[HSE06 hybrid DFT] cubic In2O3, oxygen interstitial neighboring a zirconium atom occupying an indium lattice site, charge 0, spin 1/2, on the In site with 6 O at a mean 2.19 Å, about C1 symmetry, nucleus: In with 6 O at 2.12 to 2.27 Å, 2.59 Å from the atom with the most spin (remark: this charge is never the stable one; the isotropic part lacks core polarization): principal ¹¹⁵In hyperfine value (smallest in size) = -77.0 MHz, principal ¹¹⁵In hyperfine value (middle in size) = -84.6 MHz, principal ¹¹⁵In hyperfine value (largest in size) = -85.2 MHz